Calculated properties

[WC] orthorhombic Sr2Au2Bi [#65]: density of states within about 0.2 eV of the Fermi level = 0.280 states/eV per atom